DFT results

Calculations on Cs2Pb2BrCl5 [I4/mmm] with PBEsol (remark: doubtful: the cell and its end members may not have kept one structure) yield a formation energy referenced to the Pm-3m phases of CsPbBr3 and CsPbCl3 of 1.397 meV atom⁻¹. Calculations on CsPbBr2Cl [P4/mmm] with PBE (remark: doubtful: the cell and its end members may not have kept one structure) yield a formation energy referenced to the Pm-3m phases of CsPbBr3 and CsPbCl3 of 1.217 meV atom⁻¹. Calculations on CsPbBrCl2 perovskite [P4/mmm] with PBEsol0 (remark: doubtful: it includes the strain energy of another functional's geometry) yield a formation energy referenced to the Pm-3m phases of CsPbBr3 and CsPbCl3 of 0.766 meV atom⁻¹. With PBEsol, we obtain for Cs2Pb2Br3Cl3 [Fmmm] (remark: doubtful: the cell and its end members may not have kept one structure) a formation energy referenced to the Pm-3m phases of CsPbBr3 and CsPbCl3 of 1.966 meV atom⁻¹.